CoNiGeSi (P21), +3.6% [010] uniaxial strain, lateral dimensions fixed
functional: LDA
density of states within about 0.2 eV of the Fermi energy: 0.463 states/eV per atom
E_strain: 11.68 meV per atom
σ (uniaxial, tension positive): 8.419 GPa

La2RuAlO6 (I4/m), +0.5% biaxial strain in the (001) plane
functional: PBEsol
density of states within about 0.2 eV of the Fermi energy: 0.428 states/eV per atom
spin polarisation in the vicinity of the Fermi level: -84.35 %
maximum local spin moment: 0.540 μB
E_strain: 0.581 meV per atom
average in-plane normal stress (+ tensile, − compressive): 1.623 GPa